Task: estimate the GGA-PBEsol result for Nb in Im-3m (in tension along [111], other stresses relaxed) (remark: not checked against measurements; in r2SCAN an instability sets in before the peak).
Answer: engineering tensile strain at the peak stress 35 %

Q: What does r²SCAN give for a periodically ordered alloy containing 1 N_As per 8 As lattice sites in gallium(III) arsenide in #216 (electrically neutral F-43m cell of Ga8As7N, tensile test along [111], fully relaxed apart from the imposed strain) (remark: not checked against measurements; the structure may change to another form before the highest stress; earlier instabilities weren't tested)?
A: The engineering tensile strain at the peak stress is 19.1 % and the change in the ideal tensile strength from the pure host's is -18.8 %.